Relaxed structures from a DFT study of Ge on P's site at the In core of the 90° Shockley partial in InP (F-43m)

They can include metastable forms and reference structures, such as a clean host or a free molecule. Learned potentials proposed many of the starting structures, and made any amorphous part.

The defect in the dipole's cell (GeIn288P287, charge -1), relaxed in r2SCAN:
576
Lattice="20.4103 -20.5032 0.021 22.9027 20.5032 -0.0398 0 0 16.707" pbc="T T T"
P 11.42 -10.673 0.022
P 21.138 -7.261 0.002
P 28.302 -7.265 0.002
In 8.963 -6.377 0.02
In 23.546 -6.398 0
In 30.702 -6.434 0.023
P 30.78 -3.866 0.009
P 37.693 -3.929 -0.001
P 8.871 -3.84 0.014
P 23.695 -3.836 -0.005
In 18.929 -2.985 -0.003
P 19.368 -0.452 -0.009
In 1.094 0.422 0.013
In 8.16 0.401 0.037
P 36.877 2.934 -0.008
P 7.942 3.003 -0.007
P 22.074 2.99 -0.011
In 17.381 3.902 -0.004
In 24.489 3.866 -0.013
P 17.446 6.446 0.006
P 24.601 6.42 -0.007
P 31.885 6.359 0.038
In 19.835 7.284 -0.004
In 27.021 7.267 0
In 34.31 7.25 -0.008
P 12.651 9.796 -0.013
P 19.844 9.834 0.004
P 27.055 9.825 -0.007
In 15.045 10.627 0.032
In 22.239 10.696 -0.01
In 29.475 10.687 0.007
P 29.445 13.243 -0.019
P 22.184 13.252 -0.016
In 17.393 14.026 -0.004
In 24.59 14.11 -0.026
In 19.64 17.494 -0.033
P 3.503 -0.438 0.069
In 31.868 3.782 0.112
P 15.007 13.176 0.088
In 14.552 0.599 0.202
In 33.182 -3.088 0.286
P 33.926 -0.619 0.898
In 12.061 0.594 1.463
P 35.999 -0.627 1.744
P 12.762 -3.721 1.929
In 12.676 -6.296 2.03
P 30.05 -0.498 2.006
In 25.389 0.447 1.99
In 40.837 0.448 2.044
P 11.432 3.042 2.016
In 6.758 3.913 2.034
In 13.79 3.941 2.048
In 9.064 7.283 2.031
In 23.229 17.512 2.043
P 17.621 -17.506 2.089
In 20.035 -16.649 2.093
P 19.912 -14.093 2.093
P 27.078 -14.043 2.074
In 15.032 -13.266 2.097
In 22.32 -13.238 2.093
P 15.038 -10.688 2.092
P 22.285 -10.68 2.089
P 29.448 -10.676 2.079
In 31.859 -9.9 2.089
In 10.222 -9.769 2.118
In 17.465 -9.824 2.094
In 24.685 -9.821 2.088
P 31.845 -7.36 2.093
P 17.519 -7.257 2.099
P 24.72 -7.264 2.086
P 10.241 -7.19 2.107
In 19.944 -6.403 2.093
In 27.12 -6.422 2.085
P 27.227 -3.863 2.076
P 5.231 -3.806 2.095
P 20.101 -3.842 2.097
In 36.514 -3.139 2.102
In 22.523 -2.966 2.08
In 29.622 -3.039 2.093
In 7.66 -2.902 2.12
In 15.282 -2.93 2.061
P 15.915 -0.444 2.121
P 22.95 -0.426 2.058
In 4.794 0.424 2.113
In 18.284 0.424 2.109
P 4.396 2.979 2.066
P 18.512 2.982 2.084
P 25.711 2.994 2.062
In 35.547 3.72 2.079
In 28.165 3.826 2.072
In 20.902 3.855 2.084
P 35.51 6.316 2.068
P 21.009 6.412 2.086
P 28.246 6.392 2.081
P 13.844 6.477 2.083
In 30.679 7.242 2.132
In 16.247 7.262 2.094
In 23.408 7.284 2.084
P 16.247 9.809 2.116
P 23.441 9.842 2.081
P 30.71 9.82 2.096
In 18.637 10.662 2.093
In 25.852 10.705 2.079
P 18.586 13.214 2.094
P 25.818 13.265 2.068
In 20.972 14.087 2.075
In 28.236 14.14 2.068
P 20.838 16.642 2.056
P 22.82 20.054 2.054
In 34.226 -6.541 2.222
P 7.252 -0.367 2.279
P 33.035 2.883 2.25
P 34.166 -4.001 2.407
In 32.353 0.415 2.649
P 12.327 -0.417 3.857
In 28.83 0.43 4.037
In 37.08 0.424 3.994
In 11.648 -2.883 4.085
P 26.447 -0.438 4.13
P 39.554 -0.44 4.058
In 1.135 0.431 4.145
P 14.928 2.972 4.122
P 36.849 2.968 4.15
P 7.877 3.113 4.144
In 39.289 3.838 4.13
In 10.269 3.938 4.112
P 10.257 6.483 4.122
P 24.443 16.653 4.138
In 19.64 17.526 4.132
P 21.229 -17.519 4.179
In 23.634 -16.665 4.178
P 16.277 -14.106 4.179
P 23.505 -14.106 4.18
In 18.699 -13.248 4.179
In 25.897 -13.244 4.177
P 11.426 -10.685 4.197
P 18.678 -10.687 4.177
P 25.851 -10.691 4.178
In 28.25 -9.873 4.171
In 13.838 -9.767 4.172
In 21.091 -9.83 4.178
P 21.141 -7.271 4.175
P 28.248 -7.329 4.175
P 13.866 -7.184 4.151
In 30.66 -6.595 4.187
In 16.314 -6.364 4.184
In 23.544 -6.401 4.171
In 9.038 -6.232 4.189
P 30.641 -4.07 4.166
P 37.703 -3.904 4.203
P 16.438 -3.801 4.192
P 23.687 -3.844 4.167
P 9.072 -3.63 4.191
In 3.948 -2.982 4.174
In 18.901 -2.963 4.179
In 26.091 -2.984 4.161
P 3.539 -0.441 4.165
P 19.369 -0.432 4.237
In 14.721 0.398 4.196
In 21.796 0.438 4.178
P 29.358 2.948 4.183
P 22.092 2.99 4.166
In 17.314 3.829 4.164
In 24.507 3.86 4.155
P 17.412 6.39 4.181
P 24.62 6.422 4.165
P 31.882 6.351 4.243
In 34.313 7.234 4.164
In 12.653 7.287 4.17
In 19.805 7.25 4.173
In 27.038 7.286 4.165
P 12.642 9.828 4.175
P 19.831 9.807 4.177
P 27.084 9.854 4.163
In 15.051 10.612 4.212
In 22.226 10.681 4.17
In 29.507 10.741 4.173
P 22.178 13.237 4.162
P 29.513 13.32 4.154
In 17.394 14.043 4.188
In 24.583 14.099 4.154
In 31.851 3.773 4.332
P 15.026 13.153 4.265
In 8.359 0.592 4.391
In 32.928 -3.126 4.487
P 32.252 -0.637 5.126
In 10.847 0.591 5.651
P 30.174 -0.633 5.948
P 36.112 -0.505 6.136
In 40.819 0.431 6.144
In 29.583 -3.126 6.238
In 25.362 0.463 6.247
P 11.435 3.041 6.178
In 13.823 3.855 6.225
In 28.131 3.859 6.244
P 13.837 6.414 6.24
In 9.066 7.272 6.224
P 25.806 13.246 6.242
In 20.976 14.096 6.247
In 28.223 14.112 6.238
P 20.837 16.654 6.224
In 23.229 17.526 6.225
P 22.849 20.075 6.19
P 17.601 -17.519 6.26
In 20.024 -16.664 6.266
P 19.901 -14.105 6.27
P 27.079 -14.061 6.276
In 22.312 -13.254 6.269
In 15.074 -13.223 6.267
P 15.056 -10.658 6.255
P 22.276 -10.693 6.268
P 29.449 -10.681 6.262
In 31.852 -9.881 6.29
In 10.222 -9.764 6.279
In 17.482 -9.814 6.263
In 24.673 -9.825 6.262
P 17.534 -7.255 6.257
P 24.705 -7.271 6.264
P 31.843 -7.339 6.3
P 10.235 -7.18 6.275
In 27.108 -6.45 6.266
In 19.955 -6.401 6.262
In 12.675 -6.298 6.262
P 27.19 -3.896 6.261
P 5.204 -3.84 6.26
P 20.109 -3.846 6.256
P 12.746 -3.715 6.268
In 36.506 -3.051 6.275
In 22.53 -2.974 6.258
In 7.62 -2.922 6.258
In 15.25 -2.912 6.302
P 6.988 -0.438 6.305
P 22.959 -0.436 6.263
In 4.62 0.423 6.292
In 18.122 0.43 6.31
P 4.383 2.984 6.257
P 18.488 2.977 6.257
P 25.693 3.007 6.254
In 20.891 3.841 6.25
In 35.638 3.841 6.278
In 6.759 3.889 6.259
P 21.003 6.402 6.259
P 28.236 6.418 6.262
P 35.56 6.399 6.253
In 16.231 7.244 6.271
In 23.406 7.27 6.251
In 30.667 7.271 6.306
P 16.243 9.794 6.297
P 23.437 9.829 6.255
P 30.704 9.843 6.269
In 18.636 10.648 6.265
In 25.849 10.688 6.251
P 18.595 13.2 6.266
In 34.235 -6.533 6.368
P 15.663 -0.375 6.421
P 33.217 2.938 6.431
P 34.189 -3.989 6.484
In 33.836 0.462 6.824
P 10.58 -0.433 8.027
In 29.13 0.436 8.191
In 37.352 0.401 8.166
In 25.892 -13.198 8.348
P 25.87 -10.648 8.35
In 13.847 -9.8 8.35
In 28.276 -9.822 8.348
P 13.9 -7.232 8.325
In 16.337 -6.394 8.349
P 16.488 -3.841 8.347
In 26.102 -2.959 8.343
In 11.271 -2.902 8.258
P 19.369 -0.451 8.346
P 39.734 -0.456 8.272
P 26.645 -0.432 8.26
In 21.769 0.443 8.329
P 36.876 2.934 8.345
P 7.933 2.981 8.32
P 22.075 2.991 8.344
P 29.393 2.977 8.31
P 15.004 3.105 8.337
In 10.293 3.888 8.28
In 17.377 3.899 8.35
In 24.49 3.868 8.34
In 39.292 3.852 8.321
P 10.254 6.439 8.305
P 24.602 6.423 8.347
In 12.655 7.244 8.328
In 34.31 7.248 8.343
In 19.834 7.283 8.349
P 12.648 9.789 8.34
P 27.056 9.83 8.347
In 22.24 10.697 8.344
P 22.187 13.253 8.338
P 29.443 13.252 8.338
In 17.391 14.024 8.349
In 24.593 14.11 8.332
P 24.46 16.665 8.314
In 19.64 17.492 8.32
P 21.219 -17.522 8.357
In 23.622 -16.664 8.367
P 16.28 -14.093 8.36
P 23.51 -14.1 8.357
In 18.702 -13.238 8.36
P 11.423 -10.676 8.369
P 18.675 -10.677 8.357
In 21.09 -9.822 8.355
P 21.138 -7.261 8.356
P 28.302 -7.265 8.355
In 8.956 -6.363 8.367
In 23.546 -6.397 8.355
In 30.701 -6.434 8.376
P 30.78 -3.867 8.362
P 37.692 -3.931 8.352
P 8.854 -3.81 8.366
P 23.696 -3.835 8.35
In 3.973 -2.972 8.363
In 18.93 -2.985 8.351
P 3.534 -0.435 8.418
In 1.109 0.424 8.355
In 8.179 0.399 8.368
P 17.444 6.443 8.359
P 31.885 6.359 8.391
In 27.022 7.271 8.353
P 19.845 9.834 8.356
In 15.041 10.623 8.385
In 29.476 10.692 8.361
P 15.006 13.173 8.441
In 31.868 3.782 8.465
In 33.182 -3.089 8.639
In 14.537 0.591 8.553
P 33.926 -0.62 9.253
In 12.048 0.587 9.832
P 35.999 -0.628 10.097
P 12.759 -3.722 10.277
In 25.389 0.447 10.344
P 17.62 -17.506 10.439
In 20.034 -16.649 10.446
P 19.911 -14.093 10.444
P 27.08 -14.054 10.418
In 22.319 -13.238 10.442
P 15.038 -10.688 10.445
P 22.284 -10.68 10.44
P 29.448 -10.68 10.431
In 31.858 -9.902 10.442
In 17.465 -9.824 10.448
In 24.685 -9.822 10.444
P 31.844 -7.362 10.446
P 24.72 -7.265 10.441
P 10.241 -7.195 10.442
In 19.944 -6.403 10.446
In 27.12 -6.423 10.439
In 12.675 -6.299 10.378
P 27.227 -3.863 10.429
In 22.523 -2.966 10.434
In 29.622 -3.039 10.447
In 15.278 -2.926 10.413
P 30.05 -0.498 10.359
P 22.95 -0.426 10.412
In 40.833 0.447 10.383
P 4.395 2.975 10.429
P 11.428 3.037 10.371
P 18.508 2.983 10.438
P 25.71 2.993 10.415
In 35.546 3.719 10.432
In 28.164 3.825 10.425
In 6.759 3.9 10.383
In 13.788 3.937 10.403
In 20.899 3.855 10.437
P 35.509 6.315 10.42
P 21.008 6.412 10.439
P 28.245 6.391 10.434
P 13.842 6.474 10.437
In 9.065 7.277 10.388
In 16.245 7.26 10.448
In 23.407 7.283 10.438
P 23.44 9.842 10.435
P 30.708 9.818 10.447
In 18.636 10.661 10.446
In 25.851 10.704 10.435
P 18.585 13.213 10.447
P 25.817 13.264 10.425
In 20.971 14.086 10.428
In 28.236 14.138 10.434
P 20.837 16.641 10.409
In 23.228 17.511 10.404
P 22.816 20.053 10.383
In 15.032 -13.267 10.45
In 10.221 -9.773 10.461
P 17.519 -7.257 10.453
P 5.229 -3.807 10.465
P 20.101 -3.843 10.451
In 36.514 -3.14 10.454
In 7.66 -2.907 10.507
P 15.907 -0.44 10.473
In 4.788 0.42 10.496
In 18.278 0.425 10.46
In 30.678 7.241 10.484
P 16.246 9.807 10.469
In 34.225 -6.542 10.575
P 7.251 -0.368 10.578
P 33.034 2.882 10.603
P 34.165 -4.003 10.76
In 32.353 0.415 11.004
P 12.32 -0.433 12.216
In 37.083 0.425 12.346
In 11.639 -2.902 12.439
P 39.559 -0.438 12.407
In 28.83 0.429 12.391
P 21.222 -17.518 12.53
In 23.626 -16.655 12.537
P 16.277 -14.106 12.532
P 23.503 -14.099 12.529
In 25.904 -13.257 12.532
In 18.699 -13.248 12.532
P 11.424 -10.685 12.545
P 18.677 -10.687 12.53
P 25.853 -10.7 12.529
In 28.25 -9.875 12.524
In 13.836 -9.767 12.523
In 21.091 -9.831 12.53
P 21.14 -7.271 12.529
P 28.248 -7.331 12.528
P 13.862 -7.185 12.502
In 30.66 -6.595 12.54
In 16.311 -6.364 12.536
In 23.544 -6.402 12.526
In 9.042 -6.257 12.533
P 30.641 -4.07 12.519
P 16.433 -3.801 12.544
P 23.687 -3.845 12.52
P 9.086 -3.675 12.539
In 18.898 -2.964 12.531
In 26.091 -2.985 12.515
P 3.497 -0.446 12.513
P 26.447 -0.438 12.483
In 1.112 0.43 12.484
In 21.792 0.437 12.53
P 29.358 2.948 12.536
P 14.921 2.969 12.478
P 22.089 2.988 12.519
P 36.848 2.968 12.502
P 7.89 3.139 12.489
In 17.307 3.827 12.518
In 39.289 3.838 12.483
In 10.279 3.946 12.473
In 24.505 3.857 12.507
P 17.409 6.387 12.534
P 24.618 6.419 12.518
P 10.264 6.492 12.478
In 19.802 7.248 12.526
In 34.313 7.235 12.516
In 12.658 7.294 12.525
In 27.036 7.281 12.518
P 12.645 9.834 12.528
P 19.828 9.804 12.53
P 27.081 9.847 12.517
In 22.223 10.678 12.524
In 29.504 10.734 12.526
P 22.174 13.234 12.515
P 29.512 13.308 12.512
In 17.395 14.045 12.541
In 24.577 14.097 12.512
P 24.441 16.649 12.495
In 19.639 17.526 12.485
P 37.703 -3.903 12.556
In 3.949 -2.981 12.556
P 19.364 -0.433 12.588
In 14.71 0.392 12.552
P 31.881 6.35 12.596
In 15.054 10.615 12.565
P 15.028 13.155 12.618
In 8.343 0.62 12.706
In 31.851 3.773 12.685
In 32.928 -3.127 12.84
P 32.253 -0.637 13.48
In 10.824 0.585 14.007
P 30.174 -0.633 14.302
P 36.119 -0.503 14.491
In 40.818 0.43 14.499
P 11.435 3.039 14.54
P 22.843 20.077 14.544
P 17.598 -17.519 14.614
In 20.02 -16.664 14.619
P 19.902 -14.104 14.623
P 27.081 -14.078 14.63
In 22.313 -13.252 14.622
In 15.074 -13.223 14.621
P 15.054 -10.657 14.608
P 22.277 -10.691 14.621
P 29.449 -10.681 14.616
In 31.852 -9.88 14.643
In 10.222 -9.771 14.633
In 17.48 -9.814 14.617
In 24.676 -9.83 14.613
P 17.531 -7.255 14.609
P 24.706 -7.274 14.617
P 10.236 -7.192 14.629
In 27.108 -6.451 14.619
In 19.953 -6.402 14.615
In 12.672 -6.301 14.616
P 5.214 -3.869 14.615
P 27.191 -3.896 14.615
P 20.107 -3.847 14.608
P 12.745 -3.721 14.624
In 29.583 -3.127 14.592
In 22.528 -2.975 14.611
In 36.506 -3.05 14.629
In 7.647 -2.915 14.611
Ge 6.987 -0.427 14.632
P 22.956 -0.437 14.615
In 4.597 0.429 14.64
In 25.36 0.461 14.6
P 4.361 2.995 14.61
P 18.485 2.975 14.609
P 25.692 3.005 14.607
In 20.888 3.837 14.603
In 35.638 3.842 14.632
In 6.753 3.86 14.622
In 13.818 3.859 14.581
In 28.13 3.857 14.598
P 13.84 6.418 14.594
P 20.999 6.397 14.612
P 28.235 6.415 14.615
P 35.558 6.401 14.607
In 16.232 7.246 14.625
In 9.061 7.271 14.578
In 23.401 7.262 14.604
P 23.429 9.819 14.608
P 30.703 9.838 14.623
In 18.637 10.649 14.619
In 25.839 10.674 14.605
P 18.594 13.201 14.619
P 25.792 13.226 14.596
In 20.974 14.096 14.601
In 28.205 14.098 14.593
P 20.834 16.655 14.577
In 23.225 17.527 14.578
P 31.844 -7.338 14.653
In 34.236 -6.532 14.721
In 15.244 -2.914 14.655
In 18.119 0.429 14.662
In 30.666 7.268 14.66
P 16.245 9.796 14.651
P 34.19 -3.987 14.838
P 15.662 -0.377 14.775
P 33.218 2.938 14.784
In 33.84 0.462 15.176
P 10.58 -0.437 16.404
In 29.13 0.436 16.544
In 37.357 0.401 16.524
In 11.271 -2.896 16.615
P 39.741 -0.453 16.633
P 26.645 -0.432 16.613
In 10.293 3.904 16.635
P 21.213 -17.522 16.712
In 23.613 -16.654 16.715
P 16.281 -14.092 16.714
P 23.508 -14.092 16.714
In 18.703 -13.238 16.713
In 25.896 -13.203 16.697
P 18.676 -10.677 16.711
P 25.872 -10.651 16.703
In 13.845 -9.8 16.705
In 21.091 -9.822 16.709
In 28.276 -9.821 16.7
P 13.897 -7.232 16.681
In 16.335 -6.395 16.704
P 16.487 -3.842 16.699
In 3.977 -2.968 16.691
In 26.101 -2.959 16.696
In 21.769 0.442 16.683
P 29.393 2.977 16.664
P 15.009 3.112 16.69
In 39.293 3.852 16.676
P 10.26 6.454 16.659
In 12.66 7.252 16.681
P 24.46 16.665 16.664
